Simulation summary

a-InGaZnO4 (cooling rate 3 K/ps), In atom (bonded to 5 O at 2.05 to 2.18 Å), defect-free, melt-quenched sample 3 by DFT (r2SCAN) (remark: such values missed their lab check, which had only other elements; a learned potential made the glass) => quadrupole coupling C_Q of ¹¹⁵In 148 MHz, field-gradient asymmetry η 0.45